First-principles data

Within HSE06, the La(Ga) defect in alpha-Ga2O3 (R-3c) (remark: this charge state isn't settled) is found to have a shortest La–O bond length, q = +3 of 2.21 Å and an off-center distance of the La dopant, charge state +3 of 0.63 Å.